Calculated properties

the reaction Ir(EtCp)(cod)* + O* → Ir(cod)* + cyclo[C(CH2CH3)(O)CHCHCHCH]* on Ir(211) (cod: 1,5-cyclooctadiene) was studied in rev-vdW-DF2 (remark: the saddle is only one stage's, and another may be higher; the barrier may be far too high, as the path may not begin at the reactant's lowest pose; DFT didn't follow the whole path), where its Ir-C bond length in the transition state (breaking bond) equals 2.30 Å, its TS C···O distance (bond formation) equals 2.15 Å, its magnitude of the imaginary vibrational wavenumber at the saddle point, slab kept rigid equals 199 1/cm, its transition-state net Bader charge of the adsorbate equals -0.75 e and its ZPE correction to E_a,fwd equals -0.01 eV.